Simulation summary

## O vacancy plus added NH near the interface between amorphous Al2O3 and the amorphous InGaZnO4 beneath it, in the amorphous Al2O3, 0.6 Å away from interface 1
r2SCAN results
remark: one site in one model; the passivant doesn't stay bonded at the defect; this method missed its lab check
relaxed O-H bond length, charge 0: 0.973 Å
harmonic O-H stretch wavenumber, charge state 0: 3597 cm^-1
anharmonic ν̃(O–H) stretch, charge state 0: 3381 cm^-1
harmonic vibrational frequency of the O-D stretch, charge 0: 2618 cm^-1
ν_anh(O-D), charge 0: 2504 cm^-1

## defect complex of W_Ga and H near the interface of amorphous Al2O3 on amorphous InGa3Zn2O8, in the amorphous InGa3Zn2O8, 6.3 Å away from interface 1
r2SCAN results
remark: one site in one model; this method missed its lab check
relaxed O-H bond length, charge +4: 0.973 Å
harmonic O-H stretch wavenumber, charge state +4: 3553 cm^-1
anharmonic ν̃(O–H) stretch, charge state +4: 3306 cm^-1
harmonic vibrational frequency of the O-D stretch, charge +4: 2587 cm^-1
ν_anh(O-D), charge +4: 2457 cm^-1